{"compound": "InGa2N3", "space_group": "Cm", "method": "GLLB-SC", "calculated Eg [eV]": 1.6}
{"compound": "CSi7", "space_group": "I-42m", "method": "HSE06@PBE", "calculated Eg [eV]": 1.0}
{"compound": "Cd4HfSnO8", "space_group": "P2/m", "system": "-0.5% biaxial strain in the (010) plane", "method": "mBJ", "calculated Eg [eV]": 2.7}
{"compound": "zincite (ZnO)", "system": "+5.4% shear strain between [0001] and [11-20]", "expt.": "unstrained ZnO (P63mc): band gap = 3.2 eV (300 K)", "method": "GW (G₀W₀@PBE)", "calculated Eg [eV]": 1.6}
{"compound": "GaAlN2", "space_group": "Cm", "method": "HSE06@PBE", "calculated Eg [eV]": 4.2}
{"compound": "Cd3Hg2S3Se2", "space_group": "R3m", "system": "-1% biaxial strain in the (0001) plane", "method": "HSE06+D3(BJ)", "calculated Eg [eV]": 0.6}
{"compound": "S", "space_group": "P3221", "expt.": "S (Fddd): band gap = 2.6 eV (300 K)", "method": "HSE06@PBE", "calculated Eg [eV]": 2.9}
{"compound": "RbAuSe", "space_group": "Cmcm", "method": "HSE06@PBE", "calculated Eg [eV]": 2.6}
{"compound": "Cs2MoHgF6", "space_group": "Fm-3m", "method": "HSE06", "calculated Eg [eV]": 0.0}
{"compound": "orthorhombic ZnGeN2", "space_group": "Pna21", "system": "+1.5% biaxial strain in the (001) plane", "expt.": "ZnGeN2 (Pna21): band gap = 3.4 eV (vapor-liquid-solid grown, photoluminescence)", "method": "HSE06@PBE", "calculated Eg [eV]": 3.0}
{"compound": "RbO3Cl", "space_group": "R3m", "system": "+0.8% uniaxial strain along [1-100]", "method": "PBE0", "calculated Eg [eV]": 7.8}
{"compound": "PtNi3", "space_group": "Pmmm", "method": "LDA", "calculated Eg [eV]": 0.0}
{"compound": "1T-SnSe2", "space_group": "P-3m1", "expt.": "band gap = 0.97 eV (CdI2 type, single crystal, 300 K, indirect, forbidden transitions, optical absorption edge)", "method": "LDA (VWN)", "calculated Eg [eV]": 0.2}
{"compound": "Sb2Se2Te", "space_group": "R3m", "system": "-1% biaxial strain in the (0001) plane", "method": "HSE06", "remark": "doubtful: the step to a band edge, which was taken from another method's bands, may not hold here", "calculated Eg [eV]": 0.3}
{"compound": "Hf3ZrO8", "space_group": "P-4m2", "system": "+1.6% biaxial strain in the (100) plane, other dimensions held", "method": "PBEsol", "calculated Eg [eV]": 4.2}
{"compound": "CaCoNiAs2", "space_group": "I-4m2", "system": "+2% biaxial strain in the (110) plane", "method": "LDA", "calculated Eg [eV]": 0.0}
{"compound": "AgCuO", "space_group": "Cmme", "system": "-1% uniaxial strain along [001]", "method": "PBEsol", "calculated Eg [eV]": 0.3}
{"compound": "PdNb2S3Se3", "system": "sheet, +4.8% biaxial strain in its plane", "method": "PBEsol", "calculated Eg [eV]": 0.0}
{"compound": "Si7C4Ge3", "space_group": "Imm2", "method": "LDA", "calculated Eg [eV]": 0.0}
{"compound": "hexagonal GeSb4Te7", "space_group": "P-3m1", "system": "+1% uniaxial strain along [0001]", "expt.": "GeSb4Te7 (amorphous): optical gap = 0.5 eV (film, optical transmission)", "method": "HSE06@PBE", "remark": "doubtful: the step to a band edge, which was taken from another method's bands, may not hold here", "calculated Eg [eV]": 0.3}
{"compound": "CaCu3Zn2", "space_group": "Cmmm", "system": "-1% biaxial strain in the (010) plane", "method": "WC", "calculated Eg [eV]": 0.0}
{"compound": "CoPt2Fe", "space_group": "P4/mmm", "method": "LDA", "calculated Eg [eV]": 0.0}
{"compound": "WPI", "space_group": "P-6m2", "system": "on the lattice of WAsI", "method": "rev-vdW-DF2", "calculated Eg [eV]": 0.0}
{"compound": "TaMo3", "space_group": "P4/mmm", "system": "on the lattice of WMo3", "method": "PW91", "calculated Eg [eV]": 0.0}